First-principles data

GaN, pair made of S on the N site and a Ga vacancy defect, charge -1, spin 1/2, about C1 symmetry, nucleus: Ga with 4 N at 1.92 to 1.95 Å, 1.94 Å from the atom with the most spin by HSE => C$_{Q}$(⁶⁹Ga) 12.4 MHz, EFG asymmetry parameter η 0.88, net unpaired spin inside the atomic Voronoi polyhedron -0.003 electrons, PAW-sphere s spin population of the atom -0.005 electrons, p-projected spin magnetization within the atom's PAW sphere -0.011 electrons, integrated d spin density inside the atomic PAW sphere 0.010 electrons
β-Ga2O3 (space group C2/m), Li on Ga's site next to interstitial H, charge 0, spin 1/2, on the Ga site with 4 O at a mean 1.84 Å, about C1 symmetry, nucleus: Ga with 4 O at 1.82 to 1.89 Å, 1.89 Å from the atom with the most spin by r2SCAN on HSE06 geometries (remark: the sign means little, as η is near 1) => C$_{Q}$(⁶⁹Ga) -21.3 MHz